Relaxed structures from a DFT study of Zr at the coincidence interface of Rh(111) with Al-terminated α-Al2O3(0001)

They can include metastable forms and reference structures, such as a clean host or a free molecule. Learned potentials proposed many of the starting structures, and made any amorphous part.

A slab (Al32O48Rh83Zr), relaxed in r2SCAN with the first 28 atoms held:
164
Lattice="8.0621 4.6547 0 -8.0621 4.6547 0 0 0 35.74" pbc="T T F"
O 1.308 0.843 13.251
O 2.65 3.039 13.251
O 0.077 3.103 13.251
O -2.723 3.17 13.251
O 5.34 3.17 13.251
O -3.954 5.43 13.251
O -1.381 5.367 13.251
O 4.108 5.43 13.251
O 6.681 5.367 13.251
O 1.308 5.497 13.251
O 2.65 7.694 13.251
O 0.077 7.757 13.251
Al -1.342 2.328 13.843
Al -5.373 4.655 13.843
Al 2.689 4.655 13.843
Al -1.342 6.983 13.843
Rh 0.012 1.548 16.164
Rh 2.687 1.564 16.164
Rh -4.019 3.876 16.164
Rh -1.344 3.891 16.164
Rh 1.336 3.872 16.164
Rh 4.043 3.876 16.164
Rh 6.718 3.891 16.164
Rh -2.695 6.199 16.164
Rh 0.012 6.203 16.164
Rh 2.687 6.219 16.164
Rh 5.367 6.199 16.164
Rh 1.336 8.527 16.164
Al 0.001 0.001 6.5
Al -4.03 2.328 6.5
Al 4.032 2.328 6.5
Al 0.001 4.655 6.5
O 2.576 1.531 6.708
O 0.039 1.661 6.708
O 1.419 3.793 6.708
O -1.455 3.859 6.708
O 6.607 3.859 6.708
O -3.991 3.988 6.708
O 4.071 3.988 6.708
O -2.611 6.12 6.708
O 5.451 6.12 6.708
O 2.576 6.186 6.708
O 0.04 6.315 6.708
O 1.42 8.447 6.708
Al -1.342 2.328 7.623
Al -5.373 4.655 7.623
Al 2.689 4.655 7.623
Al -1.342 6.983 7.623
Al 1.345 2.328 7.876
Al -2.686 4.655 7.876
Al 5.376 4.655 7.876
Al 1.345 6.983 7.876
O -1.342 0.876 8.885
O -2.6 3.054 8.885
O -0.085 3.055 8.885
O -5.373 3.203 8.885
O 2.689 3.203 8.885
O -6.631 5.381 8.885
O -4.116 5.382 8.885
O 1.431 5.381 8.885
O 3.946 5.382 8.885
O -1.342 5.531 8.885
O -2.6 7.708 8.885
O -0.085 7.709 8.885
Al 0.001 0.001 9.773
Al -4.03 2.328 9.773
Al 4.032 2.328 9.773
Al 0.001 4.655 9.773
Al -1.342 2.328 10.22
Al -5.373 4.655 10.22
Al 2.689 4.655 10.22
Al -1.342 6.983 10.22
O 0.011 1.448 11.09
O 2.774 1.613 11.09
O -4.02 3.776 11.09
O 4.042 3.776 11.09
O -1.257 3.94 11.09
O 1.25 3.923 11.09
O 6.805 3.94 11.09
O 0.011 6.103 11.09
O -2.781 6.251 11.09
O 2.774 6.268 11.09
O 5.281 6.251 11.09
O 1.25 8.578 11.09
Al 1.345 2.328 12.083
Al -2.686 4.655 12.083
Al 5.376 4.655 12.083
Al 1.345 6.983 12.083
Al 0.001 0.001 12.347
Al -4.03 2.328 12.347
Al 4.033 2.328 12.347
Al 0.001 4.655 12.347
Rh -1.343 0.789 18.323
Rh -5.373 3.116 18.326
Rh -2.677 3.095 18.323
Rh -0.013 3.097 18.325
Rh 2.688 3.117 18.325
Rh -6.709 5.422 18.326
Rh -4.043 5.425 18.325
Rh -1.344 5.443 18.326
Rh 1.355 5.422 18.325
Rh 4.018 5.425 18.324
Rh -2.677 7.751 18.326
Rh -0.012 7.753 18.325
Rh -1.347 2.326 20.514
Rh 1.342 2.327 20.494
Rh 4.03 2.328 20.495
Rh -5.375 4.654 20.512
Rh -2.689 4.657 20.5
Rh -0.002 4.653 20.495
Rh 2.684 4.653 20.518
Rh 5.374 4.656 20.497
Rh -1.345 6.983 20.512
Rh 1.343 6.981 20.494
Rh 4.032 6.98 20.497
Rh 0.001 9.307 20.501
Rh -0.003 1.55 22.707
Rh 2.686 1.551 22.702
Rh -4.03 3.877 22.707
Rh -1.346 3.877 22.707
Rh 1.343 3.878 22.707
Rh 4.031 3.881 22.707
Rh 6.717 3.881 22.707
Rh -2.689 6.205 22.706
Rh -0.001 6.206 22.702
Rh 2.689 6.205 22.707
Rh 5.374 6.206 22.72
Rh 1.342 8.533 22.706
Rh -1.347 0.778 24.925
Rh 1.337 0.782 24.91
Rh -5.389 3.111 24.886
Rh -2.687 3.099 24.925
Rh 0.011 3.11 24.886
Rh 2.696 3.106 24.911
Rh -4.035 5.421 24.911
Rh -1.341 5.422 24.911
Rh 1.35 5.437 24.911
Rh 4.033 5.432 24.926
Rh -2.688 7.742 24.886
Rh -0.011 7.759 24.911
Rh -0.009 0.004 27.102
Rh -1.356 2.32 27.137
Rh 1.342 2.335 27.075
Rh -2.688 4.645 27.102
Rh 0.006 4.65 27.075
Rh -5.384 4.651 27.08
Rh 2.693 4.658 27.107
Rh 5.373 4.666 27.129
Rh -4.025 6.976 27.076
Rh -1.352 6.976 27.08
Rh 1.342 6.99 27.076
Rh 4.04 6.975 27.129
Rh 1.329 3.871 29.242
Rh -2.689 6.221 29.242
Rh 1.355 8.525 29.242
Rh 0.031 1.532 29.253
Rh -4.031 3.919 29.252
Rh -1.346 3.916 29.253
Rh 3.994 3.86 29.251
Rh -5.375 6.205 29.259
Rh -0.002 6.207 29.259
Rh 2.653 6.184 29.251
Rh -1.31 8.514 29.252
Zr -2.687 1.552 29.48
